Within VASP (PBEsol with hybrid band edges), germanium containing 10^20.11 gallium atoms per cm³ and grown at 900 °C is found to have a log10 of the free hole concentration p in cm⁻³ of 20.11, an acceptor ionization energy of 0.00817 eV and a solute supersaturation Δμ of -0.400 eV.

Li-doped SnSe (10^20.37 cm⁻³) grown at 670 °C with an anion share of 1 was studied in VASP (PBEsol with hybrid band edges), where its log10 of the free hole concentration p in cm⁻³ equals 20.35, its acceptor ionization energy equals 0.00087 eV, its compensating charge density (log10 of the value in cm⁻³) equals 18.46 and its solute supersaturation Δμ equals 0.0835 eV.

Within HSE06 defect energies in mass action, 4H-SiC, doped with 10^18.4 cm⁻³ Al, grown at 1650 °C with anion share 1 is found to have a log10 of the free hole concentration p in cm⁻³ of 17.34, a compensating charge density (log10 of the value in cm⁻³) of 12.8 and a solute supersaturation Δμ of -0.837 eV.

Within VASP (PBEsol with hybrid band edges), Nb-doped WS2 (10^19.7 cm⁻³) grown at 800 °C with an anion share of 0.88 is found to have a log10 of the free hole concentration p in cm⁻³ of 18.52, an acceptor ionization energy of 0.186 eV, a log₁₀(solubility/cm⁻³) of 20.40 and a solute supersaturation Δμ of -0.436 eV.

Within HSE (33% exact exchange) defect energies in mass action, Li-doped SnS (10^19.1 cm⁻³) grown at 400 °C with an anion share of 1 is found to have a log10 of the free hole concentration p in cm⁻³ of 19.12, a compensating charge density (log10 of the value in cm⁻³) of 13.44 and a solute supersaturation Δμ of -0.165 eV.